Relaxed structures from a DFT study of S on N's site at the threading edge (a-type) dislocation in AlN (P63mc)

They can include metastable forms and reference structures, such as a clean host or a free molecule. Learned potentials proposed many of the starting structures, and made any amorphous part.

The defect in the perfect supercell (Al336N335S, charge +1), relaxed in r2SCAN:
672
Lattice="17.088 -18.8346 0 20.1949 18.8346 0 0 0 9.9566" pbc="T T T"
Al 16.836 -16.895 0.097
Al 1.553 -1.188 0.098
Al 3.359 1.94 0.098
N 17.059 -17.024 1.944
N 15.524 -14.339 1.885
N 18.642 -14.345 1.887
N 21.759 -14.338 1.885
N 10.87 -11.657 1.883
N 13.974 -11.652 1.885
N 17.086 -11.655 1.886
N 20.198 -11.655 1.886
N 23.309 -11.652 1.884
N 9.319 -8.969 1.883
N 12.424 -8.965 1.883
N 15.533 -8.966 1.883
N 18.642 -8.966 1.884
N 21.75 -8.965 1.883
N 24.859 -8.965 1.882
N 7.767 -6.28 1.883
N 10.873 -6.277 1.883
N 13.981 -6.277 1.882
N 17.088 -6.277 1.882
N 20.195 -6.276 1.882
N 23.303 -6.276 1.881
N 26.41 -6.276 1.882
N 29.516 -6.278 1.882
N 6.215 -3.591 1.886
N 9.322 -3.588 1.884
N 12.429 -3.587 1.882
N 15.535 -3.587 1.881
N 18.642 -3.587 1.881
N 21.748 -3.587 1.881
N 24.855 -3.587 1.881
N 27.962 -3.587 1.882
N 31.068 -3.588 1.884
N 1.553 -0.931 1.944
N 4.664 -0.899 1.887
N 7.771 -0.896 1.886
N 10.877 -0.896 1.883
N 13.983 -0.897 1.882
N 17.089 -0.897 1.881
N 20.195 -0.897 1.881
N 23.301 -0.897 1.881
N 26.407 -0.897 1.881
N 29.513 -0.897 1.883
N 32.618 -0.897 1.886
N 35.725 -0.899 1.887
N 3.136 1.811 1.944
N 6.229 1.798 1.885
N 9.33 1.796 1.884
N 12.433 1.795 1.882
N 15.537 1.794 1.881
N 18.642 1.793 1.881
N 21.748 1.793 1.881
N 24.853 1.793 1.881
N 27.957 1.794 1.882
N 31.06 1.796 1.884
N 34.161 1.797 1.885
N 7.775 4.489 1.885
N 10.879 4.487 1.883
N 13.984 4.484 1.881
N 17.089 4.483 1.881
N 20.195 4.482 1.881
N 23.3 4.483 1.881
N 26.406 4.484 1.882
N 29.511 4.486 1.883
N 32.615 4.488 1.886
N 9.326 7.178 1.883
N 12.43 7.176 1.882
N 15.535 7.173 1.881
N 18.642 7.172 1.881
N 21.748 7.172 1.882
N 24.854 7.172 1.882
N 27.96 7.174 1.882
N 10.876 9.867 1.882
N 13.982 9.865 1.882
N 17.087 9.861 1.882
N 20.194 9.86 1.883
N 23.301 9.86 1.883
N 26.409 9.861 1.883
N 18.639 12.547 1.884
N 21.748 12.548 1.886
N 24.857 12.547 1.885
N 15.534 12.554 1.883
N 17.086 15.243 1.886
N 20.19 15.232 1.885
N 23.306 15.232 1.885
Al 13.967 -15.239 2.478
Al 17.08 -15.204 2.497
Al 20.204 -15.203 2.497
Al 12.42 -12.55 2.474
Al 15.526 -12.538 2.478
Al 18.642 -12.539 2.477
Al 21.758 -12.538 2.478
Al 10.872 -9.863 2.473
Al 13.977 -9.856 2.474
Al 17.087 -9.855 2.474
Al 20.197 -9.855 2.474
Al 23.307 -9.855 2.473
Al 26.412 -9.861 2.472
Al 9.323 -7.176 2.473
Al 12.428 -7.171 2.472
Al 15.535 -7.17 2.472
Al 18.642 -7.169 2.472
Al 21.75 -7.169 2.472
Al 24.857 -7.17 2.472
Al 27.962 -7.174 2.471
Al 4.671 -4.501 2.478
Al 7.774 -4.49 2.474
Al 10.878 -4.484 2.473
Al 13.983 -4.482 2.471
Al 17.089 -4.481 2.471
Al 20.195 -4.481 2.471
Al 23.301 -4.482 2.471
Al 26.407 -4.483 2.471
Al 29.511 -4.486 2.472
Al 3.14 -1.823 2.497
Al 6.228 -1.801 2.477
Al 9.33 -1.796 2.474
Al 12.433 -1.794 2.472
Al 15.537 -1.793 2.471
Al 18.642 -1.793 2.47
Al 21.748 -1.793 2.47
Al 24.853 -1.793 2.471
Al 27.957 -1.795 2.472
Al 31.06 -1.797 2.474
Al 34.161 -1.802 2.477
Al 1.554 0.897 2.482
Al 4.702 0.883 2.497
Al 7.788 0.896 2.478
Al 10.886 0.897 2.473
Al 13.987 0.897 2.471
Al 17.09 0.896 2.47
Al 20.195 0.896 2.47
Al 23.299 0.896 2.47
Al 26.403 0.896 2.471
Al 29.504 0.896 2.473
Al 32.602 0.895 2.478
Al 35.688 0.883 2.497
Al 6.228 3.596 2.477
Al 9.332 3.591 2.474
Al 12.434 3.588 2.472
Al 15.538 3.586 2.471
Al 18.642 3.585 2.47
Al 21.747 3.585 2.47
Al 24.852 3.586 2.471
Al 27.956 3.587 2.472
Al 31.059 3.59 2.474
Al 7.776 6.286 2.474
Al 10.88 6.281 2.472
Al 13.983 6.277 2.471
Al 17.088 6.275 2.471
Al 20.194 6.274 2.471
Al 23.3 6.274 2.471
Al 26.406 6.276 2.472
Al 29.511 6.279 2.473
Al 12.429 8.969 2.471
Al 15.533 8.964 2.472
Al 18.64 8.962 2.472
Al 21.748 8.962 2.472
Al 24.855 8.963 2.472
Al 27.962 8.966 2.472
Al 17.082 11.65 2.473
Al 20.192 11.648 2.474
Al 23.303 11.648 2.474
Al 13.978 11.656 2.472
Al 26.413 11.651 2.474
Al 15.527 14.344 2.474
Al 18.63 14.333 2.478
Al 21.748 14.334 2.478
Al 20.162 17.012 2.497
N 13.978 -15.245 4.377
N 17.083 -15.22 4.379
N 20.2 -15.219 4.379
N 12.425 -12.554 4.374
N 15.53 -12.547 4.376
N 18.642 -12.55 4.378
N 21.753 -12.546 4.376
N 10.874 -9.864 4.372
N 13.979 -9.86 4.373
N 17.088 -9.861 4.373
N 20.196 -9.861 4.373
N 23.304 -9.86 4.372
N 26.41 -9.863 4.371
N 9.322 -7.176 4.372
N 12.428 -7.172 4.372
N 15.535 -7.172 4.372
N 18.642 -7.172 4.371
N 21.749 -7.172 4.371
N 24.856 -7.172 4.371
N 27.962 -7.174 4.371
N 4.666 -4.493 4.376
N 7.77 -4.486 4.374
N 10.876 -4.484 4.372
N 13.982 -4.483 4.371
N 17.089 -4.483 4.37
N 20.195 -4.483 4.37
N 23.302 -4.483 4.37
N 26.408 -4.483 4.371
N 29.514 -4.485 4.372
N 3.128 -1.811 4.379
N 6.219 -1.797 4.378
N 9.325 -1.794 4.373
N 12.43 -1.794 4.371
N 15.536 -1.794 4.37
N 18.642 -1.794 4.37
N 21.748 -1.793 4.37
N 24.854 -1.794 4.37
N 27.96 -1.794 4.371
N 31.065 -1.795 4.373
N 34.17 -1.797 4.377
N 1.554 0.897 4.41
N 4.686 0.888 4.379
N 7.778 0.897 4.376
N 10.88 0.896 4.372
N 13.984 0.896 4.371
N 17.089 0.896 4.37
N 20.195 0.896 4.37
N 23.3 0.896 4.37
N 26.405 0.896 4.371
N 29.51 0.896 4.372
N 32.612 0.896 4.376
N 35.704 0.887 4.379
N 6.218 3.59 4.377
N 9.325 3.589 4.373
N 12.43 3.587 4.371
N 15.536 3.587 4.37
N 18.642 3.586 4.37
N 21.748 3.586 4.37
N 24.854 3.586 4.37
N 27.96 3.587 4.371
N 31.065 3.588 4.373
N 7.77 6.282 4.373
N 10.876 6.279 4.372
N 13.982 6.277 4.371
N 17.088 6.276 4.37
N 20.195 6.276 4.37
N 23.301 6.276 4.371
N 26.408 6.277 4.371
N 29.514 6.278 4.372
N 12.428 8.969 4.371
N 15.533 8.966 4.371
N 18.64 8.966 4.371
N 21.748 8.966 4.372
N 24.856 8.966 4.372
N 27.963 8.967 4.372
N 13.979 11.658 4.371
N 17.084 11.654 4.372
N 20.194 11.655 4.373
N 23.302 11.655 4.373
N 26.412 11.655 4.373
N 15.531 14.347 4.373
N 18.635 14.341 4.376
N 21.748 14.346 4.377
N 20.174 17.023 4.379
Al 17.042 -17.014 4.913
Al 1.553 -0.95 4.913
Al 3.153 1.821 4.913
Al 15.518 -14.332 4.97
Al 18.642 -14.332 4.976
Al 21.765 -14.331 4.97
Al 10.869 -11.656 4.962
Al 13.973 -11.649 4.963
Al 17.086 -11.648 4.965
Al 20.198 -11.648 4.965
Al 23.311 -11.648 4.963
Al 9.32 -8.969 4.961
Al 12.425 -8.964 4.962
Al 15.533 -8.962 4.962
Al 18.642 -8.961 4.962
Al 21.751 -8.961 4.962
Al 24.859 -8.963 4.961
Al 7.77 -6.282 4.962
Al 10.875 -6.277 4.961
Al 13.982 -6.275 4.961
Al 17.089 -6.274 4.961
Al 20.196 -6.274 4.96
Al 23.303 -6.274 4.96
Al 26.409 -6.276 4.96
Al 29.514 -6.279 4.961
Al 6.221 -3.595 4.965
Al 9.326 -3.589 4.962
Al 12.431 -3.587 4.961
Al 15.536 -3.586 4.96
Al 18.642 -3.585 4.96
Al 21.748 -3.586 4.96
Al 24.854 -3.586 4.96
Al 27.959 -3.588 4.961
Al 31.064 -3.591 4.962
Al 4.676 -0.905 4.977
Al 7.778 -0.899 4.965
Al 10.881 -0.897 4.962
Al 13.985 -0.897 4.96
Al 17.09 -0.896 4.96
Al 20.195 -0.897 4.959
Al 23.3 -0.897 4.96
Al 26.405 -0.897 4.96
Al 29.509 -0.898 4.962
Al 32.612 -0.9 4.965
Al 35.714 -0.906 4.976
Al 6.238 1.799 4.97
Al 9.335 1.796 4.963
Al 12.435 1.795 4.961
Al 15.538 1.794 4.96
Al 18.643 1.793 4.959
Al 21.747 1.793 4.959
Al 24.851 1.793 4.96
Al 27.954 1.794 4.961
Al 31.055 1.795 4.963
Al 34.152 1.799 4.97
Al 7.779 4.491 4.963
Al 10.882 4.487 4.962
Al 13.985 4.484 4.96
Al 17.09 4.482 4.96
Al 20.195 4.482 4.96
Al 23.3 4.482 4.96
Al 26.404 4.483 4.961
Al 29.508 4.486 4.962
Al 32.612 4.49 4.964
Al 9.327 7.18 4.962
Al 12.431 7.176 4.961
Al 15.535 7.172 4.96
Al 18.641 7.17 4.96
Al 21.747 7.17 4.96
Al 24.854 7.171 4.961
Al 27.959 7.173 4.961
Al 10.876 9.868 4.961
Al 13.981 9.864 4.961
Al 17.086 9.858 4.961
Al 20.194 9.857 4.962
Al 23.302 9.857 4.962
Al 26.409 9.86 4.962
Al 18.637 12.543 4.963
Al 21.748 12.543 4.964
Al 24.859 12.543 4.963
Al 15.531 12.551 4.962
Al 17.08 15.239 4.965
Al 20.187 15.223 4.97
Al 23.309 15.224 4.97
N 17.052 -17.02 6.806
N 1.553 -0.939 6.806
N 3.143 1.815 6.806
N 18.642 -14.351 6.879
N 15.524 -14.34 6.868
N 21.759 -14.34 6.868
N 10.87 -11.657 6.862
N 13.975 -11.653 6.862
N 17.088 -11.656 6.864
N 20.196 -11.656 6.864
N 23.309 -11.652 6.861
N 9.319 -8.969 6.861
N 12.424 -8.965 6.861
N 15.533 -8.966 6.862
N 18.642 -8.966 6.862
N 21.75 -8.966 6.861
N 24.859 -8.965 6.86
N 7.767 -6.279 6.862
N 10.873 -6.277 6.861
N 13.981 -6.277 6.86
N 17.088 -6.277 6.86
N 20.195 -6.276 6.86
N 23.303 -6.276 6.86
N 26.41 -6.276 6.86
N 29.516 -6.278 6.86
N 6.215 -3.589 6.865
N 9.322 -3.588 6.862
N 12.429 -3.587 6.86
N 15.535 -3.587 6.86
N 18.642 -3.587 6.859
N 21.748 -3.587 6.859
N 24.855 -3.587 6.859
N 27.962 -3.587 6.86
N 31.068 -3.588 6.861
N 4.658 -0.896 6.879
N 7.769 -0.897 6.865
N 10.877 -0.897 6.861
N 13.983 -0.897 6.86
N 17.089 -0.897 6.859
N 20.195 -0.897 6.859
N 23.301 -0.897 6.859
N 26.407 -0.897 6.86
N 29.513 -0.897 6.861
N 32.62 -0.898 6.864
N 35.731 -0.896 6.879
N 6.227 1.799 6.868
N 9.33 1.796 6.861
N 12.433 1.795 6.86
N 15.537 1.794 6.859
N 18.642 1.793 6.859
N 21.748 1.793 6.859
N 24.853 1.793 6.859
N 27.957 1.794 6.86
N 31.06 1.796 6.861
N 34.163 1.798 6.868
N 7.775 4.489 6.863
N 10.879 4.487 6.861
N 13.984 4.484 6.86
N 17.089 4.483 6.859
N 20.195 4.482 6.859
N 23.3 4.483 6.859
N 26.406 4.484 6.86
N 29.511 4.485 6.861
N 32.615 4.489 6.863
N 9.325 7.178 6.861
N 12.43 7.176 6.86
N 15.535 7.173 6.86
N 18.642 7.172 6.86
N 21.748 7.172 6.86
N 24.854 7.172 6.86
N 27.96 7.174 6.86
N 10.876 9.867 6.86
N 13.982 9.865 6.86
N 17.087 9.861 6.86
N 20.194 9.86 6.861
N 23.301 9.86 6.861
N 26.409 9.861 6.861
N 18.639 12.547 6.861
N 21.748 12.547 6.863
N 24.857 12.547 6.862
N 15.534 12.554 6.861
N 17.086 15.245 6.864
N 20.192 15.233 6.868
N 23.304 15.233 6.869
Al 1.554 0.897 7.061
Al 17.074 -15.234 7.446
Al 20.209 -15.234 7.446
Al 26.412 -9.861 7.45
Al 18.642 -7.169 7.45
Al 21.749 -7.169 7.45
Al 24.857 -7.17 7.449
Al 27.962 -7.174 7.449
Al 13.983 -4.482 7.45
Al 17.089 -4.481 7.449
Al 20.195 -4.481 7.449
Al 23.301 -4.482 7.449
Al 26.407 -4.483 7.449
Al 3.111 -1.812 7.446
Al 12.433 -1.794 7.45
Al 15.537 -1.793 7.449
Al 18.642 -1.793 7.449
Al 21.748 -1.793 7.449
Al 24.853 -1.793 7.449
Al 27.957 -1.795 7.45
Al 4.678 0.903 7.446
Al 13.987 0.897 7.449
Al 17.09 0.896 7.449
Al 20.195 0.896 7.448
Al 23.299 0.896 7.449
Al 26.403 0.896 7.449
Al 35.712 0.902 7.446
Al 12.434 3.588 7.45
Al 15.538 3.586 7.449
Al 18.642 3.585 7.449
Al 21.747 3.585 7.449
Al 24.852 3.586 7.449
Al 27.956 3.587 7.45
Al 10.88 6.281 7.45
Al 13.983 6.277 7.449
Al 17.088 6.275 7.449
Al 20.194 6.274 7.449
Al 23.3 6.274 7.449
Al 26.406 6.276 7.45
Al 12.429 8.969 7.45
Al 15.533 8.964 7.449
Al 18.64 8.962 7.45
Al 13.978 11.657 7.45
Al 20.191 17.022 7.446
Al 13.967 -15.239 7.453
Al 12.42 -12.549 7.451
Al 15.527 -12.539 7.45
Al 18.642 -12.543 7.457
Al 21.757 -12.538 7.45
Al 10.872 -9.863 7.451
Al 13.977 -9.856 7.451
Al 17.088 -9.856 7.452
Al 20.196 -9.856 7.452
Al 23.307 -9.855 7.45
Al 9.323 -7.176 7.451
Al 12.428 -7.171 7.45
Al 15.535 -7.17 7.45
Al 4.671 -4.5 7.451
Al 7.774 -4.489 7.452
Al 10.878 -4.484 7.451
Al 29.511 -4.486 7.45
Al 6.224 -1.799 7.457
Al 9.329 -1.796 7.452
Al 31.061 -1.797 7.452
Al 34.165 -1.8 7.457
Al 7.786 0.896 7.45
Al 10.885 0.897 7.45
Al 29.504 0.896 7.45
Al 32.603 0.895 7.45
Al 6.229 3.597 7.453
Al 9.332 3.591 7.451
Al 31.059 3.59 7.451
Al 7.775 6.286 7.451
Al 29.511 6.279 7.451
Al 21.748 8.962 7.45
Al 24.856 8.963 7.45
Al 27.962 8.966 7.45
Al 17.082 11.65 7.45
Al 20.192 11.648 7.451
Al 23.304 11.649 7.451
Al 26.413 11.651 7.451
Al 15.527 14.345 7.452
Al 18.631 14.334 7.45
Al 21.748 14.333 7.453
N 15.524 -12.526 9.35
N 21.76 -12.526 9.35
N 23.307 -9.853 9.35
N 26.411 -9.862 9.35
N 12.428 -7.171 9.35
N 15.535 -7.171 9.35
N 18.642 -7.17 9.35
N 21.749 -7.17 9.349
N 24.857 -7.17 9.349
N 27.962 -7.174 9.349
N 4.68 -4.509 9.35
N 13.983 -4.483 9.349
N 17.089 -4.482 9.349
N 20.195 -4.482 9.348
N 23.301 -4.482 9.348
N 26.408 -4.483 9.349
N 29.512 -4.486 9.35
N 12.432 -1.794 9.349
N 15.537 -1.794 9.348
N 18.642 -1.793 9.348
N 21.748 -1.793 9.348
N 24.853 -1.794 9.348
N 27.958 -1.795 9.349
S 1.554 0.897 9.317
N 7.799 0.892 9.35
N 10.887 0.895 9.35
N 13.986 0.896 9.349
N 17.09 0.896 9.348
N 20.195 0.896 9.348
N 23.3 0.896 9.348
N 26.403 0.896 9.349
N 29.503 0.895 9.35
N 32.591 0.891 9.35
N 12.432 3.587 9.349
N 15.536 3.586 9.348
N 18.642 3.586 9.348
N 21.748 3.586 9.348
N 24.853 3.586 9.349
N 27.958 3.587 9.35
N 10.877 6.28 9.35
N 13.982 6.277 9.349
N 17.088 6.276 9.349
N 20.195 6.276 9.349
N 23.301 6.276 9.349
N 26.408 6.277 9.349
N 12.428 8.969 9.349
N 15.532 8.965 9.349
N 18.64 8.964 9.35
N 21.748 8.964 9.35
N 24.856 8.965 9.35
N 27.964 8.966 9.35
N 17.08 11.649 9.35
N 13.978 11.657 9.35
N 18.621 14.325 9.35
N 13.969 -15.24 9.357
N 17.053 -15.199 9.358
N 20.23 -15.199 9.357
N 12.423 -12.551 9.352
N 18.642 -12.547 9.356
N 10.873 -9.863 9.35
N 13.977 -9.854 9.35
N 17.088 -9.858 9.351
N 20.195 -9.857 9.351
N 9.323 -7.176 9.35
N 7.773 -4.487 9.352
N 10.877 -4.484 9.35
N 3.131 -1.848 9.358
N 6.221 -1.797 9.356
N 9.327 -1.796 9.351
N 31.062 -1.797 9.351
N 34.169 -1.798 9.356
N 4.719 0.904 9.357
N 35.671 0.903 9.357
N 6.227 3.595 9.357
N 9.329 3.589 9.351
N 31.062 3.588 9.352
N 7.772 6.285 9.351
N 29.514 6.278 9.35
N 26.416 11.65 9.35
N 20.192 11.651 9.352
N 23.304 11.652 9.352
N 15.528 14.346 9.351
N 21.748 14.335 9.357
N 20.171 16.987 9.357
Al 15.495 -14.295 9.942
Al 18.642 -14.331 9.946
Al 21.788 -14.295 9.942
Al 10.867 -11.655 9.94
Al 13.967 -11.639 9.942
Al 17.086 -11.643 9.942
Al 20.198 -11.643 9.942
Al 23.317 -11.638 9.942
Al 9.319 -8.969 9.94
Al 12.423 -8.961 9.94
Al 15.533 -8.96 9.94
Al 18.642 -8.959 9.94
Al 21.751 -8.959 9.94
Al 24.861 -8.96 9.939
Al 7.771 -6.284 9.94
Al 10.875 -6.277 9.94
Al 13.982 -6.274 9.939
Al 17.089 -6.273 9.939
Al 20.196 -6.273 9.939
Al 23.303 -6.274 9.938
Al 26.409 -6.275 9.939
Al 29.514 -6.279 9.939
Al 6.225 -3.597 9.943
Al 9.328 -3.59 9.941
Al 12.432 -3.587 9.939
Al 15.537 -3.585 9.938
Al 18.642 -3.585 9.938
Al 21.748 -3.585 9.938
Al 24.854 -3.586 9.938
Al 27.958 -3.588 9.939
Al 31.061 -3.592 9.94
Al 4.676 -0.906 9.946
Al 7.782 -0.901 9.943
Al 10.883 -0.898 9.94
Al 13.986 -0.897 9.938
Al 17.09 -0.896 9.938
Al 20.195 -0.896 9.938
Al 23.3 -0.897 9.938
Al 26.404 -0.897 9.938
Al 29.507 -0.899 9.94
Al 32.607 -0.903 9.942
Al 35.713 -0.906 9.946
Al 6.281 1.801 9.942
Al 9.347 1.797 9.942
Al 12.439 1.794 9.939
Al 15.539 1.793 9.938
Al 18.643 1.793 9.938
Al 21.747 1.793 9.938
Al 24.85 1.793 9.938
Al 27.951 1.794 9.939
Al 31.043 1.795 9.942
Al 34.109 1.8 9.942
Al 7.787 4.496 9.943
Al 10.885 4.488 9.94
Al 13.986 4.484 9.939
Al 17.09 4.482 9.938
Al 20.195 4.481 9.938
Al 23.299 4.482 9.938
Al 26.404 4.483 9.939
Al 29.506 4.486 9.94
Al 32.603 4.495 9.943
Al 9.329 7.182 9.94
Al 12.432 7.176 9.939
Al 15.535 7.171 9.939
Al 18.641 7.169 9.939
Al 21.747 7.169 9.939
Al 24.854 7.17 9.939
Al 27.959 7.173 9.94
Al 10.877 9.868 9.939
Al 13.981 9.863 9.939
Al 17.084 9.855 9.939
Al 20.193 9.854 9.94
Al 23.302 9.855 9.94
Al 26.411 9.857 9.94
Al 15.529 12.55 9.94
Al 18.631 12.533 9.942
Al 21.748 12.534 9.943
Al 24.865 12.533 9.942
Al 17.076 15.236 9.942
Al 20.167 15.185 9.942
Al 23.329 15.185 9.942
